tetragonal ScCu2Si2 (I4/mmm, no. 139)
functional: DFT-r2SCAN
Drude plasma energy: 4.5 eV
vF,rms: 0.75 ×10⁶ m/s
density of states at the Fermi level for both spins: 0.20 per eV per atom
electron-phonon interaction constant λel-ph: 0.17
λtr: 0.19
phonon energy at which the cumulative transport electron-phonon coupling reaches half its total: 22 meV